Simulation summary

CaSi5P5F2 (R3m, rhombohedral)
functional: r²SCAN+rVV10
volume: 19.1 Å³ per atom